Computed values

- 3C-SiC in F-43m, interstitial Mn, with the pure elements as reservoirs: HSE (remark: a lower state may be missing; a hybrid suits this metal reservoir poorly; not checked against measurements) E_form at the VBM (q = 0) 5.61 eV
- otherwise H-covered Si(110), band of the bend of SiH bonded to three Si (8 modes per cell) at the reacting site after the step GaCl3(g) → GaCl2* + Cl* (at two bonded surface atoms (bare Si and bare Si)), 1.3 nm² cell: GGA-PBEsol (remark: the product may have lower forms) harmonic freq. (intensity-weighted avg.) 589 cm-1
- α-cristobalite SiO2(101) with 4.9 single silanols per nm², band of the Si-O stretch of OH bonded to Si (the lower in wavenumber of 2 such; 2 modes per cell) at the reacting site after the step O-SiMe3* + Sn(NMe2)4 → O-Sn(NMe2)3* + SiMe3(NMe2) (earlier: SiMe3(NMe2) binds at O-H and loses NMe2 as HNMe2), 1.6 nm² cell: r2SCAN+rVV10 (remark: not checked against measurements; the product may have lower forms) IIR per cell (E ⊥ surface) 35 km/mol
- zircon-type hafnium silicate, P_Si-H_i complex, charge -1, spin 1/2, about C1 symmetry, nucleus: O with 1 P at 1.78 Å and 2 Hf at 2.09 to 2.23 Å, 1.78 Å from the atom with the most spin: HSE (remark: this charge is never the stable one) isotropic ¹⁷O hyperfine constant A_iso -110 MHz, anisotropic ¹⁷O hyperfine coupling constant b (A∥ = a + 2b) -12.4 MHz, ¹⁷O quadrupole coupling constant -5.14 MHz, electric field gradient asymmetry parameter 0.51, spin density integrated over the atom's Voronoi cell 0.096 electrons, s contribution to the site's PAW-sphere spin magnetisation 0.012 electrons
- V(N(CH3)2)4(g) + CH3(g) → V(CH3NCH2)(N(CH3)2)3(g) + CH4(g): r2SCAN-D4//ωB97X-D3(BJ) (remark: the same calculation in ωB97M-V missed its lab check on transition metals' reaction enthalpies; a ground state's spin is unsure) reaction enthalpy ΔHr (298 K) -58.1 kJ/mol
- carbon (C) in Fd-3m, Ga substituting for C at an intrinsic stacking fault (ISF) on (111), q = 0, including its carrier, as in heavily doped material: r2SCAN (VASP) V_rel (far from the fault) 10.8 Å³
- In-Ga-Zn oxide (amorphous, 2:3:1 metal atomic ratio), O atom (bonded to 2 In and 1 Ga; 3.99 Å from the defect) at an O vacancy holding one H (charge -1; as H on metal; the missing O was bonded to 1 In, 2 Ga and 1 Zn; nearest metals Ga at 1.6 Å, Ga at 1.8 Å, Zn at 2.5 Å, In at 2.8 Å and Ga at 3.3 Å): r²SCAN (remark: such values missed their lab check; a learned potential made the glass; metals trap two of the electrons, and in HSE06 such forms are almost never as stable as charge +1) C_Q(¹⁷O) -2.45 MHz, quadrupolar asymmetry parameter ηQ 0.62
- the aqueous cleavage of the Si-O bond of Si(NH2)(OH)2-OSiH3 (a cluster model of silicon oxynitride) by water (helped by H3PO4), 3 further explicit waters, etchant at 1 mol/L, associative path: r2SCAN-D4/SMD//B3LYP-D4 (remark: this method missed its lab check; probably overstates the barrier, as another protonated group would leave first; rough, as its top isn't a saddle) activation free energy at 25 °C (largest rise from the reactants or any earlier minimum, on or off the pathway) 50.7 kJ/mol, base-10 logarithm of the per-bond Eyring rate in s⁻¹ at 25 °C and an etchant concentration of 1 mol L⁻¹ 3.9
- amorphous indium-zinc oxide (2:1 In:Zn), O atom (bonded to 4 In at 2.19 to 2.34 Å), no defects, quench #6: r2SCAN with semicore states (remark: such values missed their lab check; a learned potential made the glass) C_Q(¹⁷O) 2.88 MHz
- single W adatom on the Ta_0.75Ag_0.25 top layer of Ta(110): GGA-PBEsol (remark: the same calculation in r2SCAN+rVV10 missed its lab check on metal adatoms; the added element's arrangement is assumed) E_ads (vs. isolated atom, negative = bound) -6.566 eV
- La interstitial in a-GeO2, total charge +1, sample mean over the set of cells: DD-PBE0 on r2SCAN geometries (remark: not checked against measurements; a learned potential made the glass; a lower path may be missing) activation barrier for moving 10 Å from the ground-state site 3.49 eV
- Mo interstitial in a-SrTiO3, q = +2, EF = Eg/2 above the VBM, average of the lowest-energy sites of all cells: PBEsol on r2SCAN geometries (remark: not checked against measurements; a learned potential made the glass; charge or spin leaves the guest in some cells; this method may prefer other sites) heat of solution relative to bulk Mo 1.23 eV, solution energy relative to an isolated Mo atom -5.89 eV
- reconstructed amorphous Al2O3 with F, one impact of a neutral 15 eV Ar atom, incident along the surface normal, impact point 0.1 Å from the centre of the widest gap among the topmost atoms, path 0.39 Å from Al at 1.4 Å below the top and 1.55 Å from O at 0.9 Å below the top, substrate at 0 K, depths relative to the highest host atom, positive downward: r2SCAN molecular dynamics (remark: one trajectory, not a mean; a learned potential made the glass) increase in potential energy at t = 71.8 fs 7.85 eV, increase in potential energy at t = 92.3 fs 8.11 eV, increase in potential energy at t = 114.8 fs 6.59 eV, increase in potential energy at t = 154.9 fs 6.10 eV, increase in potential energy at t = 196.8 fs 5.38 eV
- decomposition CH3C(C)CH* → CH3CC* + CH* on θ-CuAl2(101) with Al/Cu termination: harmonic transition-state theory on rev-vdW-DF2 (remark: this method missed its lab check on barriers) log10 of the forward rate coefficient in s⁻¹ at 200 °C -3.3, log10 of the forward rate coefficient in s⁻¹ at 300 °C -0.5, log10 of the forward rate coefficient in s⁻¹ at 400 °C 1.5, log₁₀(k_−1/s⁻¹), reverse step, per site with θ = 1 for each reacting adsorbate, T = 300 °C 7.6
- reaction Mo(N(CH3)2)4(g) + 2 SiH4(g) → MoSi2(s) + 4 HN(CH3)2(g) + 2 H2(g): ωB97M(2) with measured sublimation enthalpies and rev-vdW-DF2's formation energy of the solid (remark: the same calculation in ωB97M-V missed its lab check) heat of reaction at 298 K (ΔH) -3.76 eV
- iodine replacing one aluminum atom in the outermost layer of the (110) surface of RuAl terminated by aluminum and ruthenium, iodine relaxes away from the ideal site: rev-vdW-DF2 I height above the topmost atoms of the clean surface 1.26 Å, I displacement from the ideal lattice site 1.26 Å, distance between I and the closest Ru atom 2.79 Å, distance between I and the closest Al atom 3.30 Å, Bader effective charge of I -0.15 e, largest atomic displacement in the host lattice 0.12 Å
- (CH3)3CNH2 on CH2CHCHCH2-precovered Mo(110) (1.8 CH2CHCHCH2/nm²), slab area 1.12 × 10⁻¹⁴ cm² per cell: RPBE//rev-vdW-DF2 (remark: the same calculation in rev-vdW-DF2 missed its lab check on clean surfaces; the layer has a lower arrangement that the search missed) adsorption energy ΔE_ads (exothermic negative) 0.02 eV, adsorption energy difference from the bare surface (positive if weaker) 0.38 eV
- vacant O site near the amorphous Al2O3/monolayer WSe2 interface, a-Al2O3 side, 2.5 Å from interface 2, site with 3 Al nearest neighbors: HSE06+D3(BJ) (remark: one site in one model) net spin moment, q = +1 1 Bohr magnetons, shortest Al-Al distance across the vacancy in charge state +1 2.82 Å, highest Hirshfeld atomic spin density, on Al, q = +1 0.39 Bohr magnetons
- rearranged form of bare C54-TiSi2(001), after adsorbing 5.1 O per nm², removal of one surface atom as Ti(g), 1.57 nm² cell: rev-vdW-DF2//r2SCAN+rVV10 (remark: not checked against measurements; a rebuilt layer, which a real surface needn't reach; an upper bound) energy of removal at the most favourable site found, using surface ligands where any are needed 7.12 eV
- amorphous form of InGaZnO4, Zn atom (neighbours O at 1.93, 1.94 and 1.94 Å; H at 1.66 Å; nearest metal Zn at 2.80 Å; 1.66 Å from the defect) at an O vacancy with one H 2.4 Å away (charge -1; as H on metal; the missing O was bonded to 3 In and 1 Ga; the metals nearest to the vacant site are Ga at 1.4 Å, In at 1.9 Å, In at 2.1 Å, In at 2.5 Å and Ga at 3.4 Å): r²SCAN (remark: not checked against measurements; a learned potential made the glass; it may ionize in a larger cell; metals trap two of the electrons, and in HSE06 such forms are almost never as stable as charge +1; without the cell's charged background, about 0.2 eV higher per unit of positive charge; with the core hole its sign may differ) initial-state Zn 1s binding energy relative to the average for zinc in the defect-free film 0.46 eV, Zn 1s BE shift (initial state only, same atom, defective minus pristine) -0.28 eV
- rock-salt titanium carbide in Fm-3m, Be_Ti: GGA-PBEsol (remark: not checked against measurements) relaxation volume -1.6 Å³, strain derivative of the formation energy under tensile biaxial strain in the (001) plane 40 meV/%, strain coefficient of the formation energy for uniaxial stress along [100], tension positive 17 meV/%
- gaseous WF4Cl, name: chlorotetrafluorotungsten: binary-encounter-Bethe (BEB) theory on G0W0 levels//ωB97X-D3(BJ) (remark: not checked against measurements) peak total electron-impact ionisation cross-section 11.9 Å², electron energy at the peak of the ionisation cross section 100 eV
- zeta-niobium pentoxide, Cd_Nb: HSE shortest Cd–O bond length, q = +3 2.10 Å, off-centre displacement of the Cd atom at charge +3 0.16 Å, shortest Cd–O bond length, q = +2 2.11 Å, off-centre displacement of the Cd atom at charge +2 0.40 Å, shortest Cd–O bond length, q = +1 2.15 Å, off-centre displacement of the Cd atom at charge +1 0.25 Å
- bare Cu(111), surface Cu atom (bonded to 9 Cu, and to Al of the adsorbate; level with the adsorbate-free surface's top heavy atom) beside intact adsorbed AlH3(NMe3), coverage 1.14 per nm²: r2SCAN+rVV10 (remark: at best metastable, as a reacted form is lower) lower end of the Cu–Cu bond-length range 2.47 Å, longest Cu–Cu bond length 2.57 Å, Cu–Al bond length to the adsorbate 2.74 Å